Q: What does PET-MAD-S 1.6 (machine-learned potential) give for MgCd2ZnTe4 in Pmm2?
A: The S-wave velocity of the polycrystalline material is 1.711 km/s and the θ$_{D}$^el is 178.1 K.

Q: What does TASK give for Bi1 F6 Tl1 in R-3?
A: The calculated band gap E$_{g}$ is 3.36 eV.

Task: estimate the DFT (PBEsol) result for Ir5 Pt1 in P4/mmm.
Answer: room-temperature resistivity 7.0 uOhm cm

Task: estimate the MS-PBEl result for Bi2InTe2Se2Cl in Cm (remark: doubtful: it includes the strain energy of another functional's geometry).
Answer: E$_{f}$ -0.34 eV per atom

Task: estimate the rVV10 result for indium tribromide in C2/m.
Answer: E$_{f}$ -1.09 eV per atom
Measurements on it find a formation enthalpy of -97.2 kcal/mol (298 K).

Task: estimate the DFT (PBEsol) result for Ga1 La1 O1 Te2 in Pca2$_{1}$ (keeping the LaGaOSe$_{2}$ lattice).
Answer: near-Fermi-level density of states (DOS, window half-width ≈ 0.4 eV) 0.155 states/eV per atom

Q: What does r2SCAN+D3(BJ) give for As1 F1 O1 in Pna2$_{1}$ (uniaxial [001] strain of +2%)?
A: The volume is 16.9 Å³ per atom.

Task: estimate the CAM-B3LYP result for S1 Se2 Sn3 in C2/c (keeping the Pb$_{3}$SSe$_{2}$ lattice).
Answer: calculated band gap E$_{g}$ 2.47 eV

Task: estimate the r2SCAN+D3(BJ) result for Mo1 S6 W2 in Cm.
Answer: volume 17.9 Å³ per atom

Q: What does PET-MAD-S 1.6 (machine-learned potential) give for Mg4 Pb1 Se2 Te3 in C2/m?
A: The volume is 25.6 Å³ per atom.

Q: What does r2SCAN meta-GGA give for dipotassium ditelluride in P6$_{3}$/mmc (remark: without LO-TO splitting)?
A: The highest Γ-point phonon frequency is 175 cm^-1.

Q: What does r2SCAN+SOC give for Pd1 Pt6 Ti1 in P4/mmm (under 15 GPa pressure)?
A: The volume is 14.3 Å³ per atom.

Q: What does r2SCAN meta-GGA give for V1 W2 in P-3m1?
A: The room-temperature resistivity is 4.8 uOhm cm.

Q: What does AM05 give for Au1 Ca2 Co3 in R-3m?
A: The near-Fermi-level density of states (DOS, window half-width ≈ 0.2 eV) is 0.856 states/eV per atom, the spin polarization around the Fermi energy is -57.60 % and the largest on-site spin moment is 1.363 μ_B.

Q: What does optB86b-vdW give for Al1 O1 Sc2 in P6$_{3}$/mmc?
A: The E$_{f}$ is -1.80 eV per atom.

Q: What does DFT (PBEsol) give for Cd1 Mg2 S1 Se3 Zn1 in Cm?
A: The average electronic part of the relative permittivity is 5.716 and the zero-frequency electronic refractive index (directional average) is 2.391.

Task: estimate the HSE06 hybrid DFT result for CaLaGaSi in Amm2.
Answer: calculated band gap E$_{g}$ 0.00 eV

Q: What does rVV10 give for Hg1 S2 Sn1 in P4/mmm?
A: The near-Fermi-level density of states (DOS, window half-width ≈ 0.4 eV) is 0.245 states/eV per atom, the Hill shear modulus is 23.24 GPa, the polycrystalline Young's modulus (Hill) is 61.75 GPa, the highest Gamma-point phonon wavenumber of the calculated cell is 213.0 cm^-1 and the Poisson's ratio (Hill) is 0.329.

Task: estimate the DFT (PBEsol) result for Ac4 N2 O1 Se2 in Cm.
Answer: D$_{calc}$ 7.355 g/cm3, mean nearest-neighbour distance 2.569 Å, length of lattice vector a 14.38 Å, lattice parameter b 4.178 Å, c lattice constant 9.973 Å and conventional unit-cell parameter β 123.2 deg

Task: estimate the HSE06 hybrid DFT result for Mo2 Ni1 Rh1 in Pmmm (remark: without LO-TO splitting).
Answer: highest Γ-point phonon frequency 254 cm^-1

Task: estimate the r2SCAN meta-GGA result for LaYW2N6 in Amm2.
Answer: volume 14.5 Å³ per atom

Task: estimate the HSE06 hybrid DFT result for Hg1 Pd1 Ta1 in P4/nmm.
Answer: calculated band gap E$_{g}$ 0.00 eV

Task: estimate the DFT (PBEsol) result for Br2 O2 Sr2 Zn1 in C2/m (biaxially strained by +1% in the (100) plane, cell otherwise fixed).
Answer: lowest optical phonon frequency at Γ (imaginary shown as negative) 56.40 cm^-1, average electronic part of the relative permittivity 3.845 and zero-frequency electronic refractive index (directional average) 1.961

Q: What does DFT (PBEsol) give for Al1 Be1 In1 Se4 in I-4?
A: The hole eff. mass (directional harmonic avg.) is 0.334 m₀, the Hill shear modulus is 26.08 GPa, the polycrystalline Young's modulus (Hill) is 65.07 GPa, the elastic constant C$_{11}$ is 65.68 GPa and the elastic constant C$_{12}$ is 31.68 GPa.